DFT results

We ran r2SCAN on KLi6PO6 (R-3m) and found that its direction-averaged lattice contribution to the thermal conductivity at 300 K is 10.49 W/(m K), its phonon thermal conductivity κph in the plane normal to c at 300 K is 10.46 W/(m K), its c-axis component of the lattice thermal conductivity tensor at 300 K is 10.54 W/(m K) and its average κL at 300 K (isotopically pure) is 10.66 W/(m K).
When TiSiC2 (P-4m2) (+0.8% uniaxial strain along [100]) is calculated with PET-OMAD-S (machine-learned potential), the direction-averaged lattice contribution to the thermal conductivity at 300 K is 89.09 W/(m K), the phonon thermal conductivity κph in the plane normal to c at 300 K is 104.1 W/(m K), the c-axis component of the lattice thermal conductivity tensor at 300 K is 59.00 W/(m K) and the average κL at 300 K (isotopically pure) is 97.51 W/(m K).
When CsKNa2Te2 (P4mm) is calculated with r2SCAN, the direction-averaged lattice contribution to the thermal conductivity at 300 K is 0.659 W/(m K), the phonon thermal conductivity κph in the plane normal to c at 300 K is 0.796 W/(m K), the c-axis component of the lattice thermal conductivity tensor at 300 K is 0.386 W/(m K) and the average κL at 300 K (isotopically pure) is 0.660 W/(m K).
When In2GaP2Sb (I-4m2) (at 1 GPa) is calculated with PET-OMat-S (machine-learned potential), the direction-averaged lattice contribution to the thermal conductivity at 300 K is 8.604 W/(m K), the phonon thermal conductivity κph in the plane normal to c at 300 K is 10.29 W/(m K) and the average κL at 300 K (isotopically pure) is 8.677 W/(m K).